ZrTa₈Nb₂ in C2/m, No. 12 | r2SCAN | density of states within about 0.4 eV of the Fermi level 1.342 states/eV per atom